β-ZrF4(-111), reaction Zr* + 4 F* + 4 SiI4(g) → Zr vacancy + ZrI4(g) + 4 SiFI3(g) at a top Zr atom (originally bonded to 6 F), 1.80 nm² cell by ωB97M-V//r²SCAN+rVV10 (remark: r2SCAN+rVV10 missed its lab check on which materials etch) → overall reaction energy per atom removed 1.82 eV
baddeleyite (zirconium dioxide), nearest-neighbor Nb_Zr–Ge_Zr pair, spin-1/2 center with charge 0 and roughly C1 symmetry by r²SCAN on HSE06 geometries (remark: this charge is never the stable one) → net spin on all the Ge atoms 0.47 electrons, net spin on all the Nb atoms 0.02 electrons, net spin on all the O atoms 0.46 electrons, net spin on all the Zr atoms 0.05 electrons
polar orthorhombic (Pca21) Hf₀.₅Zr₀.₅O₂ with Zn on 3.12% of the cation sites and W on 3.12% of the cation sites, stress-free, Hf₁₅Zr₁₅ZnWO₆₄ SQS supercell, one configuration by r²SCAN+rVV10 → volume per cation site 33.38 Å³, mean polar displacement of the anions from their fluorite sites 0.281 Å
vacuum-separated HfO₂ (110) slab containing 6 cation planes and constructed from the tetragonal structure (space group P42/nmc), NH₃ adsorbed on both surfaces at 2 per 26 Å² each, indexed to lattice parameters 3.6, 3.6 and 5.2 Å by one-shot HSE06 on r²SCAN+rVV10 orbitals and geometries (remark: not checked against measurements; it may have no barrier to the lower form; only metastable) → surface energy (mean of both faces, relative to the crystal and free NH3 at 0 K) 1.07 J/m2, energy relative to the bulk monoclinic (P21/c) phase and free NH3 at 0 K 445.0 meV per cation
non-crystalline In–Ga–Zn oxide with [In]:[Ga]:[Zn] = 2:1:1, O atom (bonded to 2 In and 2 Ga; 3.24 Å from the defect) at an O vacancy holding one H (charge -1; as H on metal; the missing O was bonded to 1 In, 2 Ga and 1 Zn; nearest metals Ga at 1.6 Å, Ga at 1.6 Å, Zn at 2.1 Å, In at 2.1 Å and In at 3.7 Å) by DFT-r2SCAN (remark: not checked against measurements; a learned potential made the glass; it may ionize in a larger cell; metals trap two of the electrons, and in HSE06 such forms are almost never as stable as charge +1; without the cell's charged background, about 0.2 eV higher per unit of positive charge; with the core hole its sign may differ) → initial-state O 1s binding-energy shift (relative to its element's mean in the defect-free film) 0.26 eV, initial-state O 1s binding-energy shift (relative to the same atom without the defect) -0.16 eV
α-cristobalite SiO2(101) with 4.9 single silanols per nm², band of the Mo-O stretch of O bonded to Mo (one mode per cell) at the reacting site after the step O-MoOCl3* + NH3 → O-MoOCl2(NH2)* + HCl (earlier: MoOCl4 binds at O-H and loses Cl as HCl), 1.6 nm² cell by r²SCAN+rVV10 (remark: such values missed their lab check in r2SCAN+rVV10; the product may have lower forms) → harmonic wavenumber 1065 cm-1, harmonic wavenumber with D in place of H 1064 cm-1
C-for-O substitution near the interface of a-SiO₂ capping a-InGaZnO₄ (model 2), d_int = 3.4 Å (in a-InGaZnO₄, from interface #2) by HISS (remark: one site in one model; a metastable level in HSE06; the glass itself may hold the carrier; includes a wider rearrangement of the stack; the same calculation in HSE06 missed its lab check) → transition level above valence band of amorphous InGaZnO4 (+1/0) 3.13 eV, transition level above valence band of amorphous InGaZnO4 (0/-1) 2.97 eV
hafnium silicate (I4₁/amd), nearest-neighbor Hᵢ–F_O pair, charge -1, spin 1/2, about C1 symmetry, nucleus: O with 1 Si at 1.61 Å and 2 Hf at 2.20 Å, 2.2 Å from the atom with the most spin by PBEsol on HSE06 geometries (remark: this charge is never the stable one) → isotropic ¹⁷O hyperfine coupling a 1.49 MHz, axial ¹⁷O hyperfine coupling b (A∥ = a + 2b) -1.16 MHz, net spin on the atom (in its Voronoi cell) 0.032 electrons
bare W(110) surface, surface W atom (bonded to 10 W, and to O and 2 N of the adsorbate; 0.1 Å above the adsorbate-free surface's top heavy atom) beside intact adsorbed N2O, adsorbate coverage of 0.88 per nm² by r²SCAN on r²SCAN+rVV10 geometries (remark: at best metastable, as a reacted form is lower) → Bader charge of W (ground state) 0.60 e, Bader charge of W (with the core hole, counting its charge) 0.05 e
α-aluminum oxide (R3̄c), Wᵢ center, charge +2, spin 1, about S6 symmetry, nucleus: O with 4 Al at 1.89 to 2.17 Å and 1 W at 2.08 Å, 2.08 Å from the atom with the most spin, mean of 6 alike by DFT-HSE06 → principal ¹⁷O hyperfine value (smallest in size) 0.04 MHz, principal ¹⁷O hyperfine value (middle in size) -4.68 MHz, principal ¹⁷O hyperfine value (largest in size) 5.73 MHz, core-polarization part of the isotropic ¹⁷O hyperfine coupling 2.46 MHz
gas-phase dissociative ionization e⁻ + As(NMe2)2 → As(NMe2) + NMe2⁺ (rearranged) + 2 e⁻ by ωB97M-V//ωB97X-D3(BJ) (remark: not checked against measurements; a ground state's spin is unsure) → thermochemical threshold energy at 0 K 8.10 eV
clean Si(001)-(2×1) surface, band of the symmetric Ge-H stretch of GeH2 bonded to two Ge (one mode per cell) at the reacting site after the step Ge2H6(g) → Ge2H5* + H* (at the two atoms of one dimer (bare Ge and bare Ge)), lateral cell size 2.4 nm² by r²SCAN+rVV10 (remark: not checked against measurements; the product may have lower forms) → infrared intensity (per cell, field normal to the surface) 18 km/mol
tetragonal P4mm PbZr₀.₅Ti₀.₅O₃(001) ferroelectric capacitor with V(001) electrodes under short-circuit boundary conditions, 16 cation planes thick, ending in (Zr,Ti)O2 below and PbO above, ordered alloy, bcc V strained to fit the film, single domain, polarized away from the top interface, planes counted from the interface that the polarization points away from by r²SCAN+rVV10 (remark: not checked against measurements; the electrode is strained by up to 5.3%; an interface reacted) → out-of-plane polar cation-anion offset in cation plane 13 0.41 Å, out-of-plane polar cation-anion offset in cation plane 14 0.29 Å, out-of-plane polar cation-anion offset in cation plane 15 0.43 Å, out-of-plane polar cation-anion offset in cation plane 16 0.14 Å
subsurface interstitial H under the Mo(111) surface, 1.9 H atoms/nm², most stable site 2.15 to 4.3 Å deep by r²SCAN+rVV10 on rescaled rev-vdW-DF2 geometries (remark: the same calculation in rev-vdW-DF2 missed its lab check on pure metals) → energy relative to H on the surface 1.12 eV
amorphous oxide of In and Zn in the atomic ratio 1:3, In atom (bonded to 6 O at 2.03 to 2.30 Å), quenched, defect-free, sample ID 7 by r²SCAN with semicore states (remark: such values missed their lab check, which had only other elements; a learned potential made the glass) → quadrupole coupling C_Q of ¹¹⁵In 214 MHz
Ge at the coincidence interface of Cu(111) with Al-terminated α-Al2O3(0001), most stable site, one solute atom per 0.72 nm², matched at 13:4 surface cells, rotated by 13.9°, Al2O3 strained by -4.2% and -4.2% by DFT-r2SCAN (remark: an idealized interface, with no sites tried inside the Al2O3) → shortest Ge-Cu distance from the solute 2.25 Å, Bader charge of the Ge solute -0.07 e, Voronoi volume of the Ge solute 12.2 Å³